Simulation summary

r2SCAN run on a-In–Ga–Zn–O with cation ratio In:Ga:Zn = 1:1:2, O atom (bonded to 1 In, 1 Ga and 1 Zn; to 2 In, 1 Ga and 1 Zn without the defect; 2.58 Å from the defect) at an O vacancy (charge +2; the missing O was bonded to 1 Ga and 3 Zn; nearest metals Zn at 2.1 Å, Zn at 2.3 Å, Ga at 2.9 Å, Zn at 2.9 Å and Zn at 3.4 Å) (remark: such values missed their lab check; a learned potential made the glass) finished: NQCC C_Q for ¹⁷O = 3.65 MHz, quadrupolar asymmetry parameter η_Q = 0.53